{"compound": "3C-SiC", "space_group": "F-43m", "system": "Ba on Si's site, charge +2, 4 unpaired electrons, no free-carrier scattering, 1e20 defects/cm³", "method": "HSE06 (partly with r2SCAN force constants) + T-matrix and Boltzmann transport", "remark": "the same calculation in r2SCAN missed its lab check on dopants that give free carriers; leaves out scattering by the defect's spin or reorientation; may not be converged in the phonon mesh", "lattice thermal conductivity at 300 K (with only the defect's mass change) [W/(m K)]": 202}
{"compound": "wurtzite GaN", "space_group": "P63mc", "system": "Ti on Ga's site, charge +1, no free-carrier scattering, 1e20 defects/cm³, averaged over directions", "method": "r2SCAN + T-matrix and Boltzmann transport", "remark": "this method missed its lab check on dopants that give free carriers; the defect's scattering is probably a little low", "lattice thermal conductivity at 300 K (with only the defect's force-constant change) [W/(m K)]": 198}
{"compound": "MgO", "system": "Al replacing Mg (AlMg), q = +1, defect density 1×10²⁰ cm⁻³, without phonon-carrier scattering", "method": "HSE06 (partly with r2SCAN force constants) + T-matrix and Boltzmann transport", "remark": "the same calculation in r2SCAN missed its lab check on dopants that give free carriers", "lattice thermal conductivity at 300 K (with only the defect's mass change) [W/(m K)]": 54.7}
{"compound": "α-Ga2O3", "space_group": "R-3c", "system": "Hf replacing Ga (HfGa), direction-averaged, q = +1, n_def = 1e20 cm⁻³, carrier-phonon scattering not included", "method": "PBEsol (partly with r2SCAN force constants) + T-matrix and Boltzmann transport", "remark": "the same calculation in r2SCAN missed its lab check on dopants that give free carriers", "lattice thermal conductivity at 300 K (with only the defect's mass change) [W/(m K)]": 13.3}
{"compound": "AlN", "system": "O replacing N (ON), direction-averaged, q = +1, n_def = 1e20 cm⁻³, carrier-phonon scattering not included", "method": "r2SCAN + T-matrix and Boltzmann transport", "remark": "this method missed its lab check on dopants that give free carriers; the defect's scattering is probably a little low", "lattice thermal conductivity at 300 K (with only the defect's force-constant change) [W/(m K)]": 300}
{"compound": "rhombohedral GaInZnO4", "space_group": "R3m", "system": "oxygen vacancies, ordered cell, site: O (nearest neighbors 1 Zn, 3 In), charge state: +2, defect conc.: 1e20 cm^-3, carrier scattering excluded, directional avg.", "method": "r2SCAN + T-matrix and Boltzmann transport", "remark": "this method missed its lab check on dopants that give free carriers; the defect's scattering is probably a little low; the real, disordered material conducts heat much less well; a lower structure may have been missed; this charge state may not be the stable one", "lattice thermal conductivity at 300 K (free paths limited by boundaries to 20 nm) [W/(m K)]": 5.01, "lattice thermal conductivity at 300 K (free paths limited by boundaries to 100 nm) [W/(m K)]": 8.34, "lattice thermal conductivity at 300 K (free paths limited by boundaries to 1000 nm) [W/(m K)]": 13.8}
{"compound": "Ge", "system": "H interstitial (H_i), q = -1, defect density 1×10²⁰ cm⁻³, without phonon-carrier scattering", "method": "PBEsol (partly with r2SCAN force constants) + T-matrix and Boltzmann transport", "remark": "the same calculation in r2SCAN missed its lab check on dopants that give free carriers; from a small supercell, whose images affect the defect strongly; the host's gap nearly or wholly closes in this functional; sensitive to a small gap between the defect's levels", "lattice thermal conductivity at 300 K (free paths limited by boundaries to 20 nm) [W/(m K)]": 6.17, "lattice thermal conductivity at 300 K (free paths limited by boundaries to 100 nm) [W/(m K)]": 11.8, "lattice thermal conductivity at 300 K (free paths limited by boundaries to 1000 nm) [W/(m K)]": 20.7}
{"compound": "BN", "space_group": "F-43m", "system": "Al on B's site, neutral, 1e20 defects/cm³", "method": "r2SCAN + T-matrix and Boltzmann transport", "remark": "this method missed its lab check", "lattice thermal conductivity at 300 K (free paths limited by boundaries to 20 nm) [W/(m K)]": 56.7, "lattice thermal conductivity at 300 K (free paths limited by boundaries to 100 nm) [W/(m K)]": 140, "lattice thermal conductivity at 300 K (free paths limited by boundaries to 1000 nm) [W/(m K)]": 268}
{"compound": "cubic C", "space_group": "Fd-3m", "system": "substitutional B (BC), q = -1, defect density 1×10²⁰ cm⁻³, without phonon-carrier scattering", "method": "HSE06 (partly with r2SCAN force constants) + T-matrix and Boltzmann transport", "remark": "the same calculation in r2SCAN missed its lab check on dopants that give free carriers", "lattice thermal conductivity at 300 K (free paths limited by boundaries to 20 nm) [W/(m K)]": 78.1, "lattice thermal conductivity at 300 K (free paths limited by boundaries to 100 nm) [W/(m K)]": 308, "lattice thermal conductivity at 300 K (free paths limited by boundaries to 1000 nm) [W/(m K)]": 1140}
{"compound": "zinc-blende InAs", "space_group": "F-43m", "system": "vacancy on As's site, charge +1, no free-carrier scattering", "method": "HSE06 (partly with r2SCAN force constants) + T-matrix and Boltzmann transport", "remark": "the same calculation in r2SCAN missed its lab check on dopants that give free carriers; the defect's scattering is probably a little low; a lower structure may have been missed; this charge state may not be the stable one", "lattice thermal conductivity at 300 K (1e17 defects/cm³) [W/(m K)]": 27.0, "lattice thermal conductivity at 300 K (1e18 defects/cm³) [W/(m K)]": 25.3, "lattice thermal conductivity at 300 K (1e19 defects/cm³) [W/(m K)]": 18.4, "lattice thermal conductivity at 300 K (1e20 defects/cm³) [W/(m K)]": 9.05, "lattice thermal conductivity at 300 K (1e21 defects/cm³) [W/(m K)]": 3.63}
{"compound": "rutile SnO2", "system": "Mo replacing Sn (MoSn), +2 charge state, excluding phonon scattering by free carriers, isotropic average", "method": "HSE06 (partly with r2SCAN force constants) + T-matrix and Boltzmann transport", "remark": "the same calculation in r2SCAN missed its lab check on dopants that give free carriers; the defect's scattering is probably a little low; the change in the bonds probably reaches beyond the atoms calculated", "lattice thermal conductivity at 300 K (1e17 defects/cm³) [W/(m K)]": 47.7, "lattice thermal conductivity at 300 K (1e18 defects/cm³) [W/(m K)]": 47.4, "lattice thermal conductivity at 300 K (1e19 defects/cm³) [W/(m K)]": 45.0, "lattice thermal conductivity at 300 K (1e20 defects/cm³) [W/(m K)]": 33.1, "lattice thermal conductivity at 300 K (1e21 defects/cm³) [W/(m K)]": 14.7}
{"compound": "Si", "system": "Zn interstitial (Zn_i), net charge +1, 1 unpaired e⁻, 1E20 defects/cc, free-carrier scattering omitted", "method": "PBEsol (partly with r2SCAN force constants) + T-matrix and Boltzmann transport", "remark": "the same calculation in r2SCAN missed its lab check on dopants that give free carriers; leaves out scattering by the defect's spin or reorientation", "lattice thermal conductivity at 300 K (free paths limited by boundaries to 20 nm) [W/(m K)]": 11.5, "lattice thermal conductivity at 300 K (free paths limited by boundaries to 100 nm) [W/(m K)]": 20.8, "lattice thermal conductivity at 300 K (free paths limited by boundaries to 1000 nm) [W/(m K)]": 32.3}
{"compound": "zinc-blende GaAs", "space_group": "F-43m", "system": "La on Ga's site, neutral, La relaxed off the site, 1e20 defects/cm³", "method": "HSE06 (partly with r2SCAN force constants) + T-matrix and Boltzmann transport", "remark": "the same calculation in r2SCAN missed its lab check; from a small supercell, whose images affect the defect strongly; rough, as an atom is too loosely held to be harmonic", "lattice thermal conductivity at 300 K (with only the defect's mass change) [W/(m K)]": 34.4, "lattice thermal conductivity at 300 K (with only the defect's force-constant change) [W/(m K)]": 18.1}
{"compound": "AlAs", "system": "Fe replacing Al (FeAl), 1 × 10^20 defects per cm^3, each with charge -1 and 4 unpaired electrons, no phonon scattering by free carriers", "method": "HSE06 (partly with r2SCAN force constants) + T-matrix and Boltzmann transport", "remark": "the same calculation in r2SCAN missed its lab check on dopants that give free carriers; leaves out scattering by the defect's spin or reorientation", "lattice thermal conductivity at 300 K (with only the defect's mass change) [W/(m K)]": 76.0}
{"compound": "monoclinic HfO2", "space_group": "P2_1/c", "system": "F replacing O (FO), orientation average for 1×10²⁰ defects per cm³ of charge +1 on 3-coordinated O sites, excluding phonon scattering by free carriers", "method": "PBEsol (partly with r2SCAN force constants) + T-matrix and Boltzmann transport", "remark": "the same calculation in r2SCAN missed its lab check on dopants that give free carriers; the host's anharmonic force constants fit less well than usual", "lattice thermal conductivity at 300 K (with only the defect's mass change) [W/(m K)]": 13.1}
{"compound": "zincblende BP", "space_group": "F-43m", "system": "Cr interstitial (Cr_i), neutral charge state", "method": "r2SCAN + T-matrix and Boltzmann transport", "remark": "this method missed its lab check", "lattice thermal conductivity at 300 K (1e17 defects/cm³) [W/(m K)]": 471, "lattice thermal conductivity at 300 K (1e18 defects/cm³) [W/(m K)]": 456, "lattice thermal conductivity at 300 K (1e19 defects/cm³) [W/(m K)]": 361, "lattice thermal conductivity at 300 K (1e20 defects/cm³) [W/(m K)]": 174, "lattice thermal conductivity at 300 K (1e21 defects/cm³) [W/(m K)]": 61.4}
{"compound": "α-Al2O3", "space_group": "R-3c", "system": "F replacing O (FO), direction-averaged, q = +1, n_def = 1e20 cm⁻³, carrier-phonon scattering not included", "method": "HSE06 (partly with r2SCAN force constants) + T-matrix and Boltzmann transport", "remark": "the same calculation in r2SCAN missed its lab check on dopants that give free carriers; the defect's scattering is probably a little low", "lattice thermal conductivity at 300 K (with only the defect's force-constant change) [W/(m K)]": 35.1}
{"compound": "zincblende GeSi", "system": "Ca replacing Si (CaSi), ordered structure, charge state -2, off-center Ca, free-carrier scattering neglected, defect concentration 1 × 10²⁰ cm⁻³", "method": "r2SCAN + T-matrix and Boltzmann transport", "remark": "this method missed its lab check on dopants that give free carriers; the real, disordered material conducts heat much less well", "lattice thermal conductivity at 300 K (free paths limited by boundaries to 20 nm) [W/(m K)]": 6.56, "lattice thermal conductivity at 300 K (free paths limited by boundaries to 100 nm) [W/(m K)]": 11.5, "lattice thermal conductivity at 300 K (free paths limited by boundaries to 1000 nm) [W/(m K)]": 17.9}
{"compound": "beta-Si3N4", "system": "Sn replacing Si (SnSi), neutral defect, directionally averaged", "method": "PBEsol (partly with r2SCAN force constants) + T-matrix and Boltzmann transport", "remark": "the same calculation in r2SCAN missed its lab check; may not be converged in the phonon mesh; rough, as it's largely extrapolated to long waves; this method makes the pure crystal's conductivity far too high", "lattice thermal conductivity at 300 K (1e21 defects/cm³) [W/(m K)]": 19.7}
{"compound": "GaP", "system": "Zn interstitial (Zn_i), defects of charge +2, ignoring scattering from mobile carriers", "method": "r2SCAN + T-matrix and Boltzmann transport", "remark": "this method missed its lab check on dopants that give free carriers; the defect's scattering is probably a little low", "lattice thermal conductivity at 300 K (1e17 defects/cm³) [W/(m K)]": 103, "lattice thermal conductivity at 300 K (1e18 defects/cm³) [W/(m K)]": 98.7, "lattice thermal conductivity at 300 K (1e19 defects/cm³) [W/(m K)]": 75.2, "lattice thermal conductivity at 300 K (1e20 defects/cm³) [W/(m K)]": 38.7, "lattice thermal conductivity at 300 K (1e21 defects/cm³) [W/(m K)]": 17.4}
{"compound": "InP", "system": "H replacing P (HP), q = +2, H relaxed off-site, no electron–phonon scattering", "method": "HSE06 (partly with r2SCAN force constants) + T-matrix and Boltzmann transport", "remark": "the same calculation in r2SCAN missed its lab check on dopants that give free carriers; the defect's scattering is probably a little low", "lattice thermal conductivity at 300 K (1e17 defects/cm³) [W/(m K)]": 69.8, "lattice thermal conductivity at 300 K (1e18 defects/cm³) [W/(m K)]": 59.0, "lattice thermal conductivity at 300 K (1e19 defects/cm³) [W/(m K)]": 35.9, "lattice thermal conductivity at 300 K (1e20 defects/cm³) [W/(m K)]": 16.5, "lattice thermal conductivity at 300 K (1e21 defects/cm³) [W/(m K)]": 6.21}
{"compound": "zincblende BAs", "system": "Na interstitial (Na_i), q = +1, defect density 1×10²⁰ cm⁻³, without phonon-carrier scattering", "method": "r2SCAN + T-matrix and Boltzmann transport", "remark": "this method missed its lab check on dopants that give free carriers", "lattice thermal conductivity at 300 K (free paths limited by boundaries to 20 nm) [W/(m K)]": 17.6, "lattice thermal conductivity at 300 K (free paths limited by boundaries to 100 nm) [W/(m K)]": 45.4, "lattice thermal conductivity at 300 K (free paths limited by boundaries to 1000 nm) [W/(m K)]": 97.9}
{"compound": "c-In2O3", "system": "Pd replacing In (PdIn), indium site of S6 point symmetry, charge q = +1, scattering from mobile carriers omitted, [defect] = 1 × 10²⁶ m⁻³", "method": "HSE06 (partly with r2SCAN force constants) + T-matrix and Boltzmann transport", "remark": "the same calculation in r2SCAN missed its lab check on dopants that give free carriers; the defect's scattering is probably a little low", "lattice thermal conductivity at 300 K (with only the defect's force-constant change) [W/(m K)]": 12.2}
{"compound": "AlSb", "system": "O replacing Sb (OSb), off-centre O configuration, q = -1, n_def = 1 × 10^20 cm^-3, phonon–electron scattering omitted", "method": "r2SCAN + T-matrix and Boltzmann transport", "remark": "this method missed its lab check on dopants that give free carriers; the defect's scattering is probably a little low", "lattice thermal conductivity at 300 K (free paths limited by boundaries to 20 nm) [W/(m K)]": 3.39, "lattice thermal conductivity at 300 K (free paths limited by boundaries to 100 nm) [W/(m K)]": 5.43, "lattice thermal conductivity at 300 K (free paths limited by boundaries to 1000 nm) [W/(m K)]": 7.25}